triclinic Ag2ZnSiS2TeSe in P1 by GGA-PBEsol → bulk modulus K 61 GPa
Ti4N4At3Br in Fmm2 by rVV10 → bulk modulus K 47 GPa
triclinic LaPtO4 in P-1 by GGA-PBEsol → bulk modulus K 94 GPa
AgGa3 in P4/mmm by HSE → bulk modulus K 64 GPa